HSE06 run on Co4Fe2CGe2, (101) thin film, about 12 Å thick ({111} on the underlying cubic axes), with Rh for the outermost Co finished: density of states within about 0.2 eV of the Fermi energy = 0.150 states/eV per atom, spin polarisation near the Fermi level = 75.05 %, highest spin moment of any atom = 2.957 μB
r2SCAN run on hcp Ba in P63/mmc finished: density of states within about 0.2 eV of the Fermi energy = 1.597 states/eV per atom, average band velocity magnitude at EF = 2.533 10⁵ m/s
HSE06 run on IrRuSc2 in Fm-3m, (110) surface, 6.7 Å film finished: density of states within about 0.2 eV of the Fermi energy = 0.688 states/eV per atom
WC run on AgCaBa4 in P4/mmm, (110) surface, 5.8 Å film finished: density of states within about 0.2 eV of the Fermi energy = 1.062 states/eV per atom
r2SCAN run on PtCaSi in P2_13, (001) surface, 12.6 Å film finished: density of states within about 0.2 eV of the Fermi energy = 0.448 states/eV per atom
HSE06 run on NiPt2Fe in I-4m2, (100) surface, 9.3 Å film finished: density of states within about 0.2 eV of the Fermi energy = 0.316 states/eV per atom, spin polarisation near the Fermi level = -22.26 %, highest spin moment of any atom = 3.683 μB
r2SCAN run on Ni2Pt4CoFe in I4/mmm, (100) surface, 9.5 Å film finished: density of states within about 0.2 eV of the Fermi energy = 0.896 states/eV per atom, spin polarisation near the Fermi level = -60.34 %, highest spin moment of any atom = 3.464 μB
r2SCAN+SOC run on CrAg2O2 in P-3m1, (10-10) surface, 5.0 Å film finished: density of states within about 0.2 eV of the Fermi energy = 0.268 states/eV per atom, highest spin moment of any atom = 2.696 μB, max. abs. orbital moment on a single atom = 0.027 μB
r2SCAN run on NiCo3Ir in R3m, (11-20) surface, 7.7 Å film finished: density of states within about 0.2 eV of the Fermi energy = 0.904 states/eV per atom, spin polarisation near the Fermi level = -56.16 %, highest spin moment of any atom = 2.124 μB
r2SCAN run on Ti2MoNi in P4/mmm finished: density of states within about 0.2 eV of the Fermi energy = 0.891 states/eV per atom
r2SCAN run on L10 IrNb, (101) surface, 6.9 Å film (remark: doubtful: the cells may differ in a second way, such as a distortion that only some of them made, so their differences needn't come from the stated change) finished: density of states within about 0.2 eV of the Fermi energy = 0.961 states/eV per atom
r2SCAN run on Mo4WTa5 in P4/mmm, (110) surface, 4.5 Å film finished: density of states within about 0.2 eV of the Fermi energy = 1.288 states/eV per atom
MS-B86bl run on chromia, (010) thin film, about 8 Å thick, with Mn for the outermost Cr finished: density of states within about 0.2 eV of the Fermi energy = 0.196 states/eV per atom, spin polarisation near the Fermi level = 100 %, highest spin moment of any atom = 3.817 μB
r2SCAN run on Pd2AuBi4 in R-3m, (10-11) surface, 11.8 Å film (remark: doubtful) finished: density of states within about 0.2 eV of the Fermi energy = 0.300 states/eV per atom
HSE06 run on Cu2Y2O5 in C2/m, (100) surface, 11.5 Å film finished: density of states within about 0.2 eV of the Fermi energy = 0.204 states/eV per atom
r2SCAN run on MoHfGe in Pnma, (001) surface, 8.3 Å film finished: density of states within about 0.2 eV of the Fermi energy = 0.580 states/eV per atom
HSEsol run on PdMoTa2 in P4/mmm, (110) surface, 4.6 Å film finished: density of states within about 0.2 eV of the Fermi energy = 0.780 states/eV per atom
optB86b-vdW run on orthorhombic NiGe in Pnma, (110) surface, 5.8 Å film finished: density of states within about 0.2 eV of the Fermi energy = 0.545 states/eV per atom
PBEsol run on Ag7Pd5 in C2/m, (100) surface, 6.4 Å film (remark: doubtful) finished: density of states within about 0.2 eV of the Fermi energy = 0.491 states/eV per atom
r2SCAN+rVV10 run on CoRu4Mo in P-6m2 finished: density of states within about 0.2 eV of the Fermi energy = 0.883 states/eV per atom, spin polarisation near the Fermi level = -2.38 %, highest spin moment of any atom = 1.813 μB
WC run on La4CuZn in P4/mmm, (110) surface, 10.5 Å film finished: density of states within about 0.2 eV of the Fermi energy = 1.272 states/eV per atom
r2SCAN run on AlAgZr in P-62m, (10-10) surface, 5.9 Å film finished: density of states within about 0.2 eV of the Fermi energy = 1.158 states/eV per atom
PBEsol run on Ga6Sr in P4/nbm, (101) surface, 11.9 Å film finished: density of states within about 0.2 eV of the Fermi energy = 0.340 states/eV per atom
PBEsol run on SnPd8Sb2 in C2/m, (110) surface, 7.8 Å film finished: density of states within about 0.2 eV of the Fermi energy = 0.542 states/eV per atom
vdW-DF-cx run on Ta2NbWC3 in R3m, (11-20) surface, 7.7 Å film finished: density of states within about 0.2 eV of the Fermi energy = 0.668 states/eV per atom
HISS run on HfAuZn4 in P6/mmm, (11-20) surface, 8.6 Å film finished: density of states within about 0.2 eV of the Fermi energy = 0.346 states/eV per atom
LDA run on Zn2Ag6Au, (110) thin film, about 11 Å thick (on the ordered crystal's own axes), with Pd for the outermost Ag finished: density of states within about 0.2 eV of the Fermi energy = 0.279 states/eV per atom
r2SCAN run on MoUC2 in Pnma, (010) surface, 7.9 Å film finished: density of states within about 0.2 eV of the Fermi energy = 1.248 states/eV per atom
MS-PBEl run on TaNi2S3 in P21/m, sheet, 1 layer finished: density of states within about 0.2 eV of the Fermi energy = 0.724 states/eV per atom
HSE06 run on Mo3WNb in I4mm, (100) surface, 7.9 Å film finished: density of states within about 0.2 eV of the Fermi energy = 0.685 states/eV per atom
MS-PBEl run on NiCuTe, (001) film, about 12 Å thick (on the ordered crystal's own axes), with Fe for the outermost Cu finished: density of states within about 0.2 eV of the Fermi energy = 0.555 states/eV per atom, spin polarisation near the Fermi level = -14.90 %, highest spin moment of any atom = 2.952 μB
r2SCAN+rVV10 run on VCoS3 in P2_1/m, (100) surface, 11.6 Å film (remark: doubtful: the average over energy may be far from the value at the Fermi level itself, and can even change the other way) finished: density of states within about 0.2 eV of the Fermi energy = 0.605 states/eV per atom